RPBE//r²SCAN+rVV10 predicts that the reaction Ga(SCH3)* + F* + CH3SH(g) → Ga(SCH3)2* + HF(g) at a top Ga atom (originally bonded to 5 F) on GaF3(01-12) at its fivefold site (2.01 nm² cell) (remark: not checked against measurements; a state may be metastable) has a reaction energy of the ligand's uptake of 0.42 eV. r²SCAN+rVV10 gives the reaction La* + Cl* + Hacnac(g) → La(acnac)* + HCl(g) (acnac = 4-iminopent-2-en-2-olate) at a top La atom (originally bonded to 8 Cl) on LaCl3(10-10) (1.96 nm² cell) (remark: not checked against measurements) a reaction energy of the ligand's uptake of 0.02 eV. r²SCAN+rVV10 gives the reaction Al* + F* + Hdmae(g) → Al(dmae)* + HF(g) (dmae = 2-dimethylaminoethoxide) at a top Al atom (originally bonded to 5 F) on fivefold-coordinated site on the α-AlF3 (01-12) surface (1.92 nm² slab cell) (remark: not checked against measurements) a reaction energy of the ligand's uptake of -0.99 eV.